Computed values

Ga2Fe5Si [I4/mmm], (100)-oriented surface by DFT-r2SCAN → surface energy σ 1.73 J/m2
Ba3V2O3S4 [P63] by DFT-r2SCAN → bulk modulus 49 GPa